We ran PW6B95-D3(BJ)//ωB97X-D3(BJ) on the oxidative addition CoCl2(g) + Si2H6(g) → Co(SiH3)2Cl2(g) (remark: the same calculation in ωB97M-V missed its lab check on transition metals' reaction enthalpies; a species has a lower, rearranged form; the bond is only partly broken in the product; a species is a high-lying doublet, not what would really form) and found that its heat of reaction ΔH at 298 K is 46.7 kJ mol⁻¹.
When the reaction Si-O + NH3 → Si-NH2 + H-O of one molecule with one Si-O bond in HfSiO4 in non-crystalline form (minimum over the sampled bonds of this type) is calculated with r²SCAN on r²SCAN+rVV10 geometries (remark: barely checked against measurements; a learned potential made the glass; probably about 0.2 eV too low, to judge by coupled cluster on molecules; the search is unsure in glasses with a metal; the attacked bond doesn't fully break), the transition-state energy relative to the gas-phase molecule and pristine glass is 0.21 eV.